DFT results

Ti2Ga3Al in Cmmm was studied in r²SCAN, where its volume equals 15.4 Å³/atom. Y2Pd2Au in P4/mbm was studied in r²SCAN, where its shear modulus equals 24.1 GPa, its Young's modulus equals 66.9 GPa, its Poisson ratio equals 0.39, its density equals 9.26 g/cm³, its hydrostatic bulk modulus equals 99.9 GPa and its universal anisotropy index equals 2.6.